* cubic caesium hexafluoroaluminate, +1% uniaxial strain along [110]: DFT-LDA average electronic part of the relative permittivity 2.337, isotropically averaged refractive index n(λ → ∞) 1.529
* InBN2 (P3m1, No. 156): GGA-PBE (remark: doubtful) average electronic part of the relative permittivity 8.238